Calculations on Rb4TiO4 in I-4 with r²SCAN yield a conduction-band effective mass of 0.64 m_0.

Experimentally, Ta2H (phase not stated) has a formation enthalpy of -32.6 kJ/mol (single crystal, 298 K). Calculations on β-ditantalum hydride with r2SCAN+rVV10 yield an enthalpy of formation of -0.2 eV atom⁻¹.

Calculations on NaCu2NbS4 in P-42m with r2SCAN+rVV10 yield an enthalpy of formation of -0.9 eV atom⁻¹.

Calculations on CoNaRbH5 in Pmmm with r²SCAN yield a ρ of 2.79 g cm⁻³, a ΔE vs. competing phases of 40 meV/atom and an atomization energy per atom of 2.48 eV atom⁻¹.

Calculations on PSeBr in P21/c with r2SCAN+D4 yield an enthalpy of formation of -0.2 eV atom⁻¹.

With r²SCAN, we obtain for Pt4Th3 in I-43d an enthalpy of formation of -1.3 eV atom⁻¹.

Calculations on HfZrN in Cmmm with r²SCAN yield a magnetization M of 0.0 Bohr magnetons per atom.

Calculations on LaPdPt2Au2 in Cmmm with r²SCAN yield a V/N of 20 Å³ per atom.